DFT results

Fe3Co4 (I4/mmm) was studied in r2SCAN meta-GGA, where its largest atomic magnetic moment equals 3.06 Bohr magnetons, its magnetization equals 2.35 T, its Fermi-level spin polarization magnitude equals 26 % and its energy gain of the FM state over the most stable alternative spin configuration equals 93 meV per magnetic atom.
Neutral Va_O in Ag₂O₃ (Fdd2, no. 43) was studied in HSE06 hybrid DFT, where its M_tot(with vacancy) − M_tot(pristine) equals 0.00 Bohr magnetons.
LaNaCs₂H₆ (Fm3̄m, no. 225) was studied in HSE06 hybrid DFT, where its net magnetic moment μ equals 0.00 Bohr magnetons per atom.
Within the study of a defect (r2SCAN, against HSE06's band edges), Ni_Ga in Ga₂Ag₂Se₃S (C2, no. 5) is found to have a ΔHf of the defect at EF = E_VBM + Eg/2 in its most favorable growth limit of 0.67 eV.
orthorhombic V₂O₅ (Pmmn, no. 59) (element: O) was studied in r2SCAN+U, where its surface oxygen vacancy formation energy equals 1.89 eV.
Within HSE06 hybrid DFT, Sc₇La₈SbO₂₄ (P1, no. 1) (NM calculation) is found to have a formation enthalpy of -3.47 eV/atom.
ordered Cd₀.₈Zn₀.₂Te (R3m, no. 160) was studied in r2SCAN meta-GGA, where its atomic volume equals 33.8 Å3/atom.
Within a hydrogen-like model (on r2SCAN's band mass), Va_Cu in HgCu₂GeTe₂S₂ (Fmm2, no. 42) (remark: a hydrogen-like estimate) is found to have an EA − E_VBM of the defect (HSE06) of 0.02 eV and a deepest defect level from the nearest band edge (HSE06) of 0.02 eV.